First-principles data

## adsorbate-free Ru(0001) paired with hydroxylated monoclinic-phase ZrO<sub>2</sub>(-111) bearing 4.5 bridging OH per square nanometre, initial uptake of tris(acetylacetonato)ruthenium with no inhibitor, precursor partial pressure 10 Pa
transition-state theory on optB88-vdW//r²SCAN+rVV10 (no better than guessing on published processes) results
remark: r2SCAN+rVV10 missed its lab check on sticking probabilities; first steps on ideal surfaces, not a film's selectivity; the limits are for a further step that takes 1 s or no time; this approach missed its lab check on selectivity; uptake on Ru(0001) may be too high; uptake on ZrO2 may be too high
log10 uptake-rate ratio, Ru(0001) over ZrO<sub>2</sub>, at 150 °C (lower bound): 0.1
log10 uptake-rate ratio, Ru(0001) over ZrO<sub>2</sub>, at 250 °C (lower bound): 1.2
log10 uptake-rate ratio, Ru(0001) over ZrO<sub>2</sub>, at 350 °C (lower bound): 2.5
upper bound for the uptake rate on Ru(0001) relative to that on ZrO<sub>2</sub>, as log10, at 150 °C: 1.6
upper bound for the uptake rate on Ru(0001) relative to that on ZrO<sub>2</sub>, as log10, at 250 °C: 2.9
upper bound for the uptake rate on Ru(0001) relative to that on ZrO<sub>2</sub>, as log10, at 350 °C: 3.7